## trigonal ZrNbCN (space group P3m1, No. 156), substitutional Pb on the Zr site (PbZr) (site 3 of 3), 1 out of 12
DFT-PBEsol results
density of states within about 0.4 eV of the Fermi level: 0.300 states/eV per atom

## trigonal AuCuSn2 (space group P-3m1, No. 164), (10-10) facet, 7.3 Å thick film
DFT (LDA) results
density of states within about 0.2 eV of the Fermi level: 0.538 states/eV per atom

## alpha-titanium, substitutional Fe dopant (FeTi), 1 out of 36
DFT-r2SCAN results
substitution energy: 0.48 eV

## TiCoNiZn (space group I-4m2), Cu substituting for Co, 1 in 8
DFT-PBEsol results
substitution energy: 0.56 eV

## monoclinic VPtSe4 (space group C2/m, No. 12), atomically thin sheet, 2L
BEEF-vdW results
electron affinity: 5.14 eV

## rhombohedral Ti2GaC (space group R-3m, No. 166), neutral C self-interstitial (C(i)), 64-atom host supercell, chemical potentials taken from the elemental phases
DFT-PBEsol results
formation energy: 1.27 eV

## SrPd2Sb2, (100)-oriented film, ~14 Å thick
DFT-PBEsol results
density of states within about 0.2 eV of the Fermi level: 0.466 states/eV per atom

## trigonal Ga2AlAs3 (space group P31m, No. 157), (10-10) facet, 18.0 Å thick film
r²SCAN+rVV10 results
ionization potential: 5.26 eV